Simulation summary

1. Ba2Zn, (110) film, about 12 Å thick, with Ca for the outermost Ba: HSE06 mean density of states in a window of roughly ±0.2 eV centred on EF 0.754 states/eV per atom
2. Nb5 Si6 Ti5 [Cm], neutral Nb vacancy defect (v_Nb) (next to 6 Nb, 5 Si and 4 Ti), simulation box of 48 atoms: HSE12 mean density of states in a window of roughly ±0.4 eV centred on EF 0.456 states/eV per atom
3. GaAlSe3 [Cmc21], sheet, 3 layers: r2SCAN+D4 electron affinity χ 3.98 eV
4. Zr6AlO [R-3], (11-20) surface, 8.4 Å film: HISS theoretical band-gap energy 0.00 eV